First-principles data

Compound & Symmetry & Method & Calculated least direct gap [eV] \\
\hline
CsRbCl2F2 & I4mm & HSE06 & 4.71 \\
Cs$_{3}$Au$_{3}$As$_{2}$ & R$\bar{3}$m, #166 & HSE06 & 1.96 \\
spinel titanium disulfide & - & HSE06 & 0.25 \\
Sr(PF$_{6}$)F & P2$_{1}$/m, #11 & r2SCAN & 7.72 \\